First-principles data

compound & symmetry & system & method & remark & result \\
\hline
Cl/Si(100)-(2×1) (1 ML, one Cl per dimer atom) & - & O atom (in C4H12O4Ti; bonded to C and Ti; O-C 1.40 Å, O-Ti 1.81 Å; one of 2 alike) of reacted Ti(OMe)4 (turned into C4H12ClO4Ti (with Cl from the slab, on Si)), coverage 0.85 per nm² & HSE06 ΔSCF on r2SCAN+rVV10 geometries & its lab check passed, but had no case like this; other products may be lower & BE(O 1s) relative to E$_{vac}$ of the surface prior to adsorption (single-line experimental calibration) 536.49 eV \\
vacancy-compensated Ca-doped HfO$_{2}$ in the antipolar Pbca structure, 6.25% Ca on cation sites, 3.12% V_O on O sites & - & clamped to the polar phase's (001) plane at +2% biaxial strain, in its own lowest orientation, one quasi-random Hf30Ca2O62 cell & HSE06 on r2SCAN+rVV10 geometries & not checked against measurements & HOMO offset relative to the polar Pca2_1 film, with levels aligned at the anions -0.07 eV; anion-aligned conduction band edge, with the polar Pca21 film's conduction band edge as zero 0.14 eV \\
a-InGaZnO (In:Ga:Zn = 1:4:1) & - & O atom (bonded to 1 In, 1 Ga and 2 Zn; 3.69 Å from the defect) at interstitial H (charge -1; as H on metal; nearest metals Ga at 1.7 Å, Ga at 1.8 Å, Ga at 2.7 Å, Ga at 2.9 Å and Zn at 3.2 Å) & LAK on r2SCAN geometries & such values missed their lab check; a learned potential made the glass; usually not the lowest form at this charge & oxygen-17 quadrupolar coupling C_Q 2.90 MHz \\
TiSi & Pnma & Rh on Ti's site, rich limits set by the pure elements or spontaneous vacancies, ignoring other compounds & optB86b-vdW on r2SCAN geometries & not checked against measurements & dissolution energy of Rh from bulk Rh (Ti-rich) 1.38 eV; dissolution energy of Rh from bulk Rh (Si-rich) -0.17 eV \\
gas-phase ligand exchange between Si(CH$_{3}$)(OCH$_{3}$)$_{3}$ and Al(CH$_{3}$)$_{3}$ to form Si(CH$_{3}$)$_{2}$(OCH$_{3}$)$_{2}$ and Al(CH$_{3}$O)(CH$_{3}$)$_{2}$ & - & - & ωB97X-D3(BJ) & - & new Si–C bond length in the first product 1.86 Å; MBO of the newly formed Si–C bond in product 1 1.15; partial atomic charge (Hirshfeld) on Si in product 1 0.47 e; r(Al–O) for the bond formed in the second product 1.70 Å; MBO of the newly formed Al–O bond in product 2 1.14; net charge on Al in the second product from Hirshfeld population analysis 0.62 e \\
gallium nitride & - & $\mathrm{Ag_{i}}$, charge +2, spin 1/2, about Cs symmetry, nucleus: Ag with 5 N at 2.07 to 2.45 Å and 5 Ga at 2.35 to 2.57 Å, part of the defect, 2.07 Å from the atom with the most spin & r2SCAN on HSE06 geometries & - & Voronoi spin population of the atom 0.116 electrons \\
Al(C$_{2}$H$_{5}$)I* → Al(C$_{2}$H$_{5}$)* + I* step on the (001) face of Al/Cu-terminated η2-CuAl, indexed with b < c < a & - & - & harmonic transition-state theory on RPBE//rev-vdW-DF2 & the saddle has no imaginary mode on a rigid slab & log10 of the forward rate constant in s⁻¹ at 200 °C 9.9; log10 of the forward rate constant in s⁻¹ at 300 °C 10.3; log10 of the forward rate constant in s⁻¹ at 400 °C 10.6; log10 of the backward rate constant in site⁻¹ s⁻¹ at 300 °C and unit coverages 8.9 \\
amorphous In-Zn oxide (In:Zn = 1:5) & - & O atom (bonded to 4 Zn; 2.72 Å from the defect) at an O vacancy holding two H (charge 0; as two H on metals; the missing O was bonded to 4 Zn; nearest metals Zn at 1.7 Å, Zn at 2.0 Å, Zn at 2.1 Å, Zn at 2.6 Å and In at 3.1 Å) & HSE06 on r2SCAN geometries & such values missed their lab check; a learned potential made the glass & oxygen-17 quadrupolar coupling C_Q -2.18 MHz \\
YAl$_{3}$N$_{4}$ & Cm & $\mathrm{Rh_{Y}}$, an ordered alloy & r2SCAN with HSE06 band edges & less sure for a partly filled d or f shell; the host's gap may be too narrow & (2+/+) thermodynamic transition level above the valence band edge 1.00 eV; (2+/+) thermodynamic transition level below the conduction band edge 2.71 eV; (+/0) thermodynamic transition level above the valence band edge 1.89 eV; (+/0) thermodynamic transition level below the conduction band edge 1.82 eV; (0/−) thermodynamic transition level above the valence band edge 2.59 eV; (0/−) thermodynamic transition level below the conduction band edge 1.12 eV \\
Sn_Ga near the interface of an a-SiO$_{2}$ layer on a-InGaZnO$_{4}$ (model #2) & - & 6.3 Å into the amorphous InGaZnO4 from interface 1, at a site bonded to 4 O, Fermi level at the VBM of amorphous InGaZnO4, against grey Sn and α-Ga & HISS & one site in one model; a hybrid's energy for a metal is a doubtful reference; not checked against measurements & E$_{form}$(q = +1) -1.19 eV \\
uncovered alpha-Al$_{2}$O$_{3}$(0001) surface & - & recoil ejection of Al from the surface, kick 50° from the outward normal at a random open azimuth to the Al atom, which has 3 Al-O bonds to the surface and is outermost, 1.37 nm² cell at 0 K & r2SCAN molecular dynamics & not checked against measurements; it probably has to squeeze past another atom; a weaker kick sends it skimming sideways, and might free it in the end; from the kinematics of one elastic head-on hit from behind, so not a sputtering threshold & minimum incident He ion energy to reach the recoil threshold 52.0 eV; minimum incident Ne ion energy to reach the recoil threshold 23.9 eV; minimum incident Ar ion energy to reach the recoil threshold 24.3 eV; minimum incident Kr ion energy to reach the recoil threshold 31.7 eV; minimum incident Xe ion energy to reach the recoil threshold 41.4 eV; electron beam energy at the knock-on threshold 234 keV \\
H-elimination step cyclo[CH(O)CHCHCH$_{2}$CHCH]* → cyclo[CH(O)CHCHCHCHCH]* + H* on an Rh(100) slab & - & - & optB88-vdW//rev-vdW-DF2 & not checked against measurements & reaction energy with each species adsorbed separately -0.34 eV \\
Ga-Zn-O in the amorphous phase (Ga:Zn at. ratio 1:5) & - & Ga atom (bonded to 4 O; 3.12 Å from the defect) at interstitial H (charge -1; as a hydroxyl; nearest metals Zn at 2.4 Å, Zn at 2.4 Å, Zn at 2.5 Å, Ga at 2.6 Å and Zn at 2.8 Å) & HSE06 on r2SCAN geometries & such values missed their lab check; a learned potential made the glass; metals trap two of the electrons, and in HSE06 such forms are almost never as stable as charge +1 & ⁷¹Ga quadrupole coupling C_Q (eQV_zz/h) -12.5 MHz \\
IGZO & P2/m & $\mathrm{Sn_{In}}$-$\mathrm{N_{O}}$, with its cations ordered, on the In site with 6 O neighbours at a mean 2.19 Å and the O site with 1 Ga + 3 In neighbours at a mean 2.15 Å, net spin 1 μB at charge +1 and 0 μB at charge 0 & r2SCAN + one-dimensional multiphonon theory with HSE06 coupling & the pair isn't bound at some charges; other routes probably dominate; such values missed their lab check badly, and real capture can be far faster & direct non-radiative multiphonon capture cross-section for electrons at 300 K, defect initially in charge state +1 2.8e-19 cm² \\
reaction HI* → H* + I* on Ru(0001) precovered with 1.3 hfac per nm² & - & 1.59 nm² cell, hfac: hexafluoroacetylacetonate & RPBE//rev-vdW-DF2 & not checked against measurements & reaction energy with each species adsorbed separately -2.16 eV \\
perovskite SrTiO$_{3}$:Pb (6 Pb_Sr per 8 f.u.) & - & one quasi-random cell, stress-free, space group P4mm, pseudocubic axes a ≤ b ≤ c & PBEsol on r2SCAN+rVV10 geometries & not checked against measurements & mean Z*$_{aa}$(Pb) 3.66 e; average Born effective charge of Pb along the b axis 3.66 e; mean lead Born dynamical charge along c 3.56 e; mean Z*$_{aa}$(Sr) 2.76 e; average Born effective charge of Sr along the b axis 2.76 e; mean strontium Born dynamical charge along c 2.61 e \\
clean Cu$_{2}$O(111) slab & - & C atom (in C3H9Si; bonded to 3 H and Si; one of 2 alike) of reacted SiMe3Cl (split into C3H9Si (on Cu and O) and Cl (on Cu)), coverage 0.81 per nm² & HSE06 ΔSCF on r2SCAN+rVV10 geometries & its lab check passed, but had no case like this; another termination may be more stable; the surface is metastable, as it has a lower form; includes a rearrangement of the slab; other products may be lower & BE(C 1s) relative to E$_{vac}$ of the surface prior to adsorption (single-line experimental calibration) 289.18 eV \\
surface reaction IrCl(CO)$_{3}$* → Ir(CO)$_{3}$* + Cl* on IrAl (110), Al/Ir-terminated, carrying 5.9 Cl per nm² beforehand & - & 1.02 nm² cell & harmonic transition-state theory on optB88-vdW//rev-vdW-DF2 & the same calculation in rev-vdW-DF2 missed its lab check on clean surfaces' barriers; the layer rearranges into a higher form than its reference, and a lower one may exist; the barrier may be far too high, as the top wasn't joined to the reactant; no saddle, as the path falls straight to the products; may be too fast, as any rise to the separated fragments isn't counted & log10 of the reactive uptake coefficient at 300 °C, excluding site blocking by the layer 0.0 \\
a-InGaZnO (In:Ga:Zn = 2:1:2) & - & In atom (neighbours O at 2.03, 2.13, 2.19 and 2.22 Å; H at 1.84 Å; nearest metal Zn at 3.12 Å; 1.84 Å from the defect) at an O vacancy holding one H (charge 0; as H on metal; the missing O was bonded to 2 In and 1 Zn; nearest metals Zn at 1.8 Å, In at 2.2 Å, In at 2.3 Å, Zn at 2.9 Å and Ga at 3.5 Å) & HSE06 on r2SCAN geometries & a learned potential made the glass; it may ionize in a larger cell; this form is never the stable one in HSE06 & site-projected s spin magnetisation (PAW sphere) 0.028 electrons; p spin population ρ$_{p}$ inside the atom's PAW sphere 0.021 electrons; d-projected spin population within the atomic PAW sphere 0.003 electrons \\
a-InGaZnO (In:Ga:Zn = 3:1:1) & - & Zn atom (neighbours O at 1.89, 1.93 and 1.96 Å; nearest metal Ga at 3.12 Å), defect-free, quenched sample 8 & r2SCAN ΔSCF & not checked against measurements; a learned potential made the glass & Zn 2p chemical shift in binding energy, referenced to the average of all Zn sites in the defect-free film 0.78 eV \\
electron-attachment-induced PF$_{3}$ loss from gas-phase Cr(CO)$_{4}$(PF$_{3}$) giving Cr(CO)$_{4}$⁻ & - & - & ωB97M-V//ωB97X-D3(BJ) & not checked against measurements & E$_{th}$ (thermochemical, 0 K) -0.02 eV \\
amorphous-phase Ga$_{2}$O$_{3}$ & - & Ga atom (with a share of the trapped electrons; neighbours O at 1.87, 1.91 and 1.91 Å; nearest metal Ga at 2.49 Å; 1.65 Å from the defect) at an O vacancy holding one H (charge -1; as H on metal; the missing O was bonded to 3 Ga; nearest metals Ga at 1.4 Å, Ga at 1.7 Å, Ga at 2.1 Å, Ga at 3.1 Å and Ga at 3.5 Å) & r2SCAN ΔSCF & not checked against measurements; a learned potential made the glass; metals trap two of the electrons; without the cell's charged background, about 0.2 eV higher per unit of positive charge & Ga 2p chemical shift in binding energy, referenced to the average of all Ga sites in the defect-free film -0.69 eV \\
GaMe3 adsorbed on TiN(111), with a full layer of F in the places of the next N & - & coverage 1.08 per nm², intact & rev-vdW-DF2 & not checked against measurements; an idealized termination & energy of adsorption, negative when adsorption is favorable -0.39 eV \\
fluorinated m-ZrO$_{2}$($\bar{1}$11), F areal density 18.0 × 10¹⁴ cm⁻² & - & reaction Zr* + 4 F* + 2 H2(g) → Zr vacancy + ZrH2F2(g) + 2 HF(g) at a top Zr atom (originally bonded to 6 F; already out on the surface, 6.4 Å from its lattice site), in a rebuilt form of the surface, 1.33 nm² cell & r2SCAN+rVV10 & this method missed its lab check on which materials etch; the surface has many rebuilt forms, and lower ones may exist; the surface is metastable, as it has a lower form & net reaction energy per atom removed 7.16 eV \\